Relaxed structures from a DFT study of the reaction SiH2I2* → SiHI2* + H* on Si-terminated NbSi2(10-12) precovered with 6.5 Br per nm²

They can include metastable forms and reference structures, such as a clean host or a free molecule. Learned potentials proposed many of the starting structures, and made any amorphous part.

A slab (Br10Nb27Si60), relaxed in rev-vdW-DF2 with the first 45 atoms held:
97
Lattice="14.3393 0 0 -4.658 10.7008 0 0 0 25" pbc="T T F"
Si 10.837 1.617 6
Si 6.56 2.243 6.037
Si -0.275 5.184 6
Si 9.787 5.81 6.037
Si 2.952 8.751 6
Si -1.325 9.377 6.037
Si 13.782 0.504 6.487
Si 2.67 4.071 6.487
Si 5.897 7.638 6.487
Nb 8.364 0.541 6.881
Si 4.105 1.081 6.863
Nb 11.592 4.108 6.881
Si 7.332 4.648 6.863
Nb 0.479 7.674 6.881
Si 10.559 8.215 6.863
Nb 0.284 2.986 7.313
Nb 3.511 6.553 7.313
Nb 6.738 10.12 7.313
Nb 1.702 0.082 7.744
Nb 4.929 3.648 7.744
Nb 8.156 7.215 7.744
Si 9.119 3.031 7.763
Si -1.993 6.598 7.763
Si 1.234 10.165 7.763
Si 12.238 1.901 8.138
Si 1.126 5.468 8.138
Si 4.353 9.035 8.138
Si 6.803 2.023 8.588
Si 2.526 2.649 8.626
Si 10.03 5.59 8.588
Si 5.753 6.216 8.626
Si -1.082 9.157 8.588
Si 8.981 9.783 8.626
Si 9.748 0.911 9.076
Si -1.364 4.478 9.076
Si 1.863 8.045 9.076
Nb 4.331 0.947 9.47
Si 0.071 1.487 9.451
Nb 7.558 4.514 9.47
Si 3.298 5.054 9.451
Nb 10.785 8.081 9.47
Si 6.525 8.621 9.451
Nb 10.589 3.393 9.901
Nb -0.523 6.96 9.901
Nb 2.704 10.526 9.901
Nb 12.002 0.496 10.285
Si 5.09 3.443 10.329
Nb 0.878 4.057 10.299
Si 8.287 6.964 10.315
Nb 4.118 7.619 10.348
Si -2.767 10.595 10.341
Si 8.224 2.292 10.722
Si 11.392 5.889 10.704
Si 0.291 9.421 10.706
Si 2.731 2.42 11.131
Si 4.973 10.209 11.132
Si 12.869 3.082 11.18
Si 5.909 5.969 11.241
Si 1.732 6.654 11.237
Si 9.166 9.56 11.184
Si 5.767 1.325 11.688
Si 8.938 4.882 11.722
Si -2.204 8.473 11.693
Nb 0.298 1.402 12.048
Si -0.784 5.375 12.032
Nb 6.803 8.528 11.972
Nb 3.489 4.872 12.057
Si 2.462 8.954 12.066
Si 10.48 1.866 12.164
Nb 9.767 7.349 12.393
Nb 3.336 0.214 12.541
Nb 6.563 3.749 12.474
Nb 8.058 0.749 12.85
Nb 11.177 4.368 12.844
Si 12.299 0.303 12.863
Nb -0.018 8.014 12.898
Si 4.511 8.141 12.971
Si 7.397 6.248 13.146
Si -3.76 9.866 13.121
Si 4.232 2.633 13.216
Si 1.195 5.297 13.199
Si -2.247 6.687 13.425
Si 8.845 3.115 13.507
Si 1.065 10.299 13.459
Si 1.833 2.863 13.673
Si 12.877 2.599 13.763
Si 5.55 10.211 13.851
Br 4.119 6.295 14.386
Br 9.532 8.672 14.9
Br -1.404 9.501 14.953
Br 5.629 3.291 15.079
Br 0.8 6.649 15.175
Br 6.992 0.135 15.34
Br 9.908 4.144 15.316
Br 12.923 1.952 15.964
Br 1.999 3.021 15.961
Br 5.857 9.648 16.043
